First-principles data

| Compound | Space group | Case | Theory | Result |
|---|---|---|---|---|
| Zr5CuSb3 (zirconium copper antimonide) | P63/mcm | - | r2SCAN | mass per unit volume 7.86 g cm⁻³; decomposition energy ΔEd (compound minus competing phases) -61 meV/atom; E_coh per atom 5.22 eV/atom; N(EF) 0.48 per eV per atom |
| NaAgSe (sodium silver selenide) | Fddd | without spin polarization | r²SCAN+rVV10 | mass per unit volume 4.54 g cm⁻³; E_coh per atom 2.99 eV/atom |
| ordered In0.5Al0.5N | Pmc21 | - | r2SCAN | mass per unit volume 5.52 g cm⁻³; E_coh per atom 4.72 eV/atom |
| VSiO3 | R3c | - | r²SCAN+U | mass per unit volume 4.72 g cm⁻³; decomposition energy ΔEd (compound minus competing phases) 322 meV/atom |
| LiCoCrF6 (lithium cobalt chromium fluoride) | P42nm | - | r2SCAN | mass per unit volume 3.97 g cm⁻³; decomposition energy ΔEd (compound minus competing phases) -16 meV/atom; E_coh per atom 4.53 eV/atom |
| Cs-Rh-Tl-Pb compound Cs2Rh3Tl2Pb5 | P-62m | - | r2SCAN | mass per unit volume 9.53 g cm⁻³; decomposition energy ΔEd (compound minus competing phases) 29 meV/atom; E_coh per atom 3.17 eV/atom; N(EF) 0.34 per eV per atom |
| Ca3Cu3Si4 (calcium copper silicide) | Cmcm | - | r2SCAN | mass per unit volume 3.70 g cm⁻³; decomposition energy ΔEd (compound minus competing phases) 11 meV/atom; E_coh per atom 4.13 eV/atom; N(EF) 0.39 per eV per atom |
| MoHg2P2S2 | P3m1 | - | r²SCAN+rVV10 | mass per unit volume 7.07 g cm⁻³; decomposition energy ΔEd (compound minus competing phases) 30 meV/atom; E_coh per atom 3.36 eV/atom |